First-principles data

TiVO4 [I-4m2], at 12 GPa
functional: DFT (PBEsol)
density of states N(E) averaged over approximately EF ± 0.2 eV: 0.437 states/eV per atom
spin polarisation of the electronic states near the Fermi level: 81.40 %
highest spin moment of any atom: 0.606 μB

NaRu3Si2 [P6/mmm]
functional: SCAN
remark: doubtful: it includes the strain energy of another functional's geometry
E_form: -0.07 eV atom⁻¹